First-principles data

Crystal & Space group & System & Theory & Remark & Result \\
\hline
reaction Ru(CH2CHCHCH2)(PhEt)(g) + 8/7 chd(g) → Ru(s) + PhEt(g) + 38/21 C6H6(g) + 15/7 H2(g) & - & PhEt: ethylbenzene, chd: 1,3-cyclohexadiene & optB88-vdW//rev-vdW-DF2 & this method missed its lab check, putting depositions too far uphill & electronic reaction energy -1.68 eV; reaction free energy with each gas at 1 bar (200 °C) -3.82 eV; reaction free energy with each gas at 1 bar (300 °C) -4.18 eV; reaction free energy with each gas at 1 bar (400 °C) -4.55 eV \\
[RuF(OH)3(H2O)2] in water & - & geometry: octahedral, multiplicity: 3 & B3LYP-D4/C-PCM with no outer waters & - & O-H bond length of the most positive H 0.973 Å; zero-point energy 243.9 kJ/mol; coordination number of Ru 6 \\
germanium-doped tetragonal-phase Hf0.5Zr0.5O2 (P42/nmc), doping level 3.12% of cation sites & - & stress-free, Zr16Hf15GeO64 SQS supercell, one configuration & r²SCAN+rVV10 & this method missed its lab check; functionals disagree widely & mean static permittivity (at fixed strain) 50.0; lowest principal static permittivity (at fixed strain) 18.6; middle principal static permittivity (at fixed strain) 65.6; highest principal static permittivity (at fixed strain) 65.8 \\
bare W(110) & - & ordered monolayer of the carboxylic acid C13H10O2 (R-COOH → RCOO* + ½ H2, R = biphenyl-4-yl), 4.04 molecules per nm², 2 per cell & rev-vdW-DF2 & this kind of calculation missed its lab check; such changes were mostly too negative & change in work function on coating -1.89 eV \\
a-MgSiO3 & - & reaction Mg-O + H2O → Mg-OH + H-O of one molecule with one Mg-O bond, average of 3 typical bonds & r²SCAN+rVV10 & this method missed its lab check on reaction energies; a learned potential made the glass; the search is unsure in glasses with a metal; many such bonds gave no path; at some sites the attacked bond doesn't fully break; at some sites the product is barely a minimum & reaction energy (from the free gas and the empty glass, negative if favourable) 0.45 eV \\
gas-phase dissociative ionization e⁻ + Nb(OEt)2 → Nb(OEt) + OEt⁺ (rearranged) + 2 e⁻ & - & - & B2GP-PLYP-D3(BJ)//ωB97X-D3(BJ) & not checked against measurements & thermochemical threshold energy at 0 K 11.63 eV \\
tetragonal (P42/nmc) phase of HfO2 doped with Nd on 6.25% of cation sites, with 1.56% of the O sites vacant for charge compensation & - & coherent with the (111) plane of the polar phase at 0% biaxial strain, in its own most stable orientation, one SQS supercell (Hf30Nd2O63) & r²SCAN+rVV10 & not checked against measurements; the tetragonal cell is distorted, and is tetragonal only on average; 4f levels left out & calculated band gap (counting any defect levels) 4.75 eV \\
thermal (plasma-free) ALD of Mo on Mo(321), Mo(C6H6)2 + H2O chemistry & - & doses: 10 Pa for 2 s then 100 Pa for 10 s, with 5 s purges & a mean-field microkinetic model on r²SCAN+rVV10//rev-vdW-DF2 (worse than guessing on published processes) & this model missed its lab check; every site acts as a step edge in the model; the precursor already loosens a ligand as it lands; the model has no sink for the precursor's carbon, so any that stays limits growth; no sign that the precursor is stable; saturation is unsure, as dense layers rebuild the surface & highest temperature of the ALD window (scanned from 50 to 400 °C) 400 °C \\
non-crystalline InGaZnO4 formed by cooling at 270 kelvin per picosecond & - & O atom (bonded to 3 Zn; 3.12 Å from the defect) at interstitial H (charge +1; as a hydroxyl; nearest metals Zn at 2.4 Å, Zn at 2.6 Å, In at 2.7 Å, Ga at 3.0 Å and In at 3.0 Å) & r2SCAN & such values missed their lab check; a learned potential made the glass; includes a lasting rearrangement of the glass & quadrupole coupling C_Q of ¹⁷O 4.85 MHz; field-gradient asymmetry η 0.21 \\
alpha-quartz SiO2 & P3221, no. 154 & Mg on the Si site, spin magnetic moments of 1 and 0 μB in charge states -1 and -2, respectively & HISS & - & mass-weighted displacement ΔQ between the charge states (-1/-2) 2.48 amu^½ Å; largest displacement of an atom between the charge states (-1/-2) 0.23 Å \\
tetragonal GeO2 & - & N on the O site, charge -1, atom: Ge with 1 N at 1.82 Å and 5 O at 1.90 to 1.94 Å, 1.8 Å from the defect & r2SCAN & - & Bader charge of Ge (ground state) 2.50 e; change in the Bader charge of Ge (from the perfect crystal) -0.08 e \\
(11-20) TB in MoP (WC structure) & - & - & LAK + Landauer transport & the same calculation in r2SCAN missed its lab check on pure metals' clean boundaries & specific resistance 7.21 fΩ m²; mean electron reflection probability 80.8 %; Landauer conductance per area 0.1121 ×10¹⁵ S/m² \\
gas-phase dissociation TaCl4(OtBu)⁺ → TaCl3(OtBu)⁺ + Cl & - & - & ωB97M-V//ωB97X-D3(BJ) & not checked against measurements & dissociation energy at 0 K 0.55 eV \\
one tantalum atom incorporated at the ruthenium lattice site 0.2 Å below the ruthenium/silicon-terminated (110) surface of RuSi with the CsCl-type structure & - & - & r²SCAN+rVV10 on rescaled rev-vdW-DF2 geometries & the same calculation in rev-vdW-DF2 missed its lab check on pure metals & substitution energy (Ta taken from solid Ta, Ru returned to solid Ru) 1.01 eV; segregation energy (from the like site 4.2 Å deep, negative if this site is favored) -1.30 eV \\
wurtzite AlN & - & La on the Al site, charge q = 0, n_def = 1×10²⁰ cm⁻³ & r²SCAN + T-matrix and Boltzmann transport & this method missed its lab check & mean phonon-defect scattering rate from the force-constant change alone (2 THz) 1.8 ns⁻¹; mean phonon-defect scattering rate from the force-constant change alone (3 THz) 15 ns⁻¹; mean phonon-defect scattering rate from the force-constant change alone (4 THz) 120 ns⁻¹; mean phonon-defect scattering rate from the force-constant change alone (6 THz) 180 ns⁻¹; mean phonon-defect scattering rate from the force-constant change alone (8 THz) 110 ns⁻¹; mean phonon-defect scattering rate from the force-constant change alone (12 THz) 47 ns⁻¹ \\
cubic Al & Fm-3m, no. 225 & relaxed [100] tensile loading at a fixed hydrostatic pressure of 4 GPa, with the pressurized crystal as the stress and strain reference & r2SCAN & - & transverse strain (along [010], at 1% tensile strain) -0.3 %; transverse strain (along [010], at 2.5% tensile strain) -0.7 %; transverse strain (along [010], at 5% tensile strain) -1.4 %; transverse strain (along [010], at 7.5% tensile strain) -1.9 %; transverse strain (along [010], at 10% tensile strain) -2.4 %; transverse strain (along [010], at 12.5% tensile strain) -2.8 % \\